Simulation summary

According to r2SCAN, In6Ti2O13 (space group R-3) has a magnetic moment per atom of 0.0 μ_B/atom. According to r2SCAN, MgHgZn2S4 (space group I-4) has a magnetic moment per atom of 0.0 μ_B/atom. At the r2SCAN level, orthorhombic Pd5Y3 (space group Cmcm, #63) shows a magnetic moment per atom of 0.0 μ_B/atom. According to r2SCAN+U, trigonal CrErTeO6 (space group P-31c, #163) (remark: 4f moments left out) has a magnetic moment per atom of 0.0 μ_B/atom.